## hexagonal Ca3AgGa3Ge2 [#189]
r²SCAN results
mean Bader charge (Ca): 1.35 e
mean Bader charge (Ag): -0.83 e
mean Bader charge (Ga): -0.19 e
mean Bader charge (Ge): -1.33 e

## monoclinic Ir3Ge2P2 [#14]
r²SCAN results
calculated band gap with spin-orbit coupling: 0.00 eV

## trigonal La2Cu7Al12 [#147]
r²SCAN results
unscreened plasma energy of free electrons: 4.05 eV
least unscreened plasma energy over polarisations: 3.35 eV
lowest plasmon: 14.51 eV
plasmonic quality −ε1/ε2 at 633 nm: 0.24
sunlight absorbed by an opaque piece: 33 %
daylight through a 10 nm film: 15 %

## hexagonal SmCrGe3 [#194]
r²SCAN results
remark: 4f moments left out
log moment slope with log volume: 1.48
hydrostatic bulk modulus: 83.9 GPa